hexagonal Y2Pd6P3 in P-62m; DFT-r2SCAN; width of hyperbolic range 0.00 eV; mean interband ε2 from 800 to 2500 nm 34